Computed values

1. PbO (lead(II) oxide), nanosheet, in-plane ε_xx = ε_yy = +0.5%: AM05 conduction band minimum below the vacuum level 1.68 eV
2. Zr2GeSiO8 (space group I-4, #82), -3.6% axial strain in the [001] direction: DFT (PBEsol) a-axis lattice constant 4.850 angstrom, c 10.12 angstrom, volumetric mass density 5.733 g/cm^3, nearest-neighbor distance averaged over all atoms 1.789 angstrom, shortest Ge–neighbor distance in the first coordination shell 1.769 angstrom, distance from Ge to its farthest first-shell neighbor 1.769 angstrom
3. TiAs (titanium arsenide) (space group F-43m, #216): DFT-LDA formation energy per atom -0.26 eV atom⁻¹; vs experiment: TiAs (P63/mmc): formation enthalpy -35.8 kcal/mol, or -0.776 eV/atom (298 K)
4. TiTaC2 (space group P4/mmm): DFT (PBEsol) volumetric mass density 10.00 g/cm^3, nearest-neighbor distance averaged over all atoms 2.183 angstrom
5. Ba2Cu2PSb (space group P-6m2), +3% biaxial strain in the (0001) plane, other dimensions held: DFT (PBEsol) (remark: doubtful) electronic density of states near the Fermi level (within about 0.2 eV) 0.180 states/eV per atom
6. SmCuSn (space group P6_3mc, #186): DFT (PBEsol) (remark: doubtful) electronic density of states near the Fermi level (within about 0.2 eV) 3.138 states/eV per atom
7. delta-titanium hydride: DFT-LDA electronic density of states near the Fermi level (within about 0.2 eV) 0.554 states/eV per atom, average band velocity magnitude at E_F 1.973 10⁵ m/s
8. CuAlC2O6 (space group R-3): DFT (PBEsol) (remark: doubtful) hole conductivity effective mass (directional harmonic mean) 5.438 mₑ
9. zuktamrurite (iron diphosphide): r2SCAN meta-GGA hole conductivity effective mass (directional harmonic mean) 1.679 mₑ, shear modulus (VRH average) 170.3 GPa, VRH Young's modulus 393.6 GPa, ν_H 0.156, polycrystalline longitudinal sound velocity 8.967 km/s
10. GeSSe, nanosheet: DFT (PBE) (remark: without LO-TO splitting) highest phonon wavenumber at q = 0 (without LO–TO splitting) 351 1/cm
11. LaBiGa2O6 (space group R32, #155): MACE-MPA-0 (machine-learned potential) lowest optical phonon frequency at Γ (imaginary shown as negative) -124.3 1/cm
12. Mo2SSe2Te (space group P2_1/m, #11), +2.4% equibiaxial strain in (001): HSE06@PBE calculated energy gap 1.02 eV